KTlWF6 [P-31c] by r2SCAN+U -> nearest neighbours (W–F) 1.98 Å, nearest neighbours (K–F) 2.67 Å, nearest neighbours (Tl–F) 2.79 Å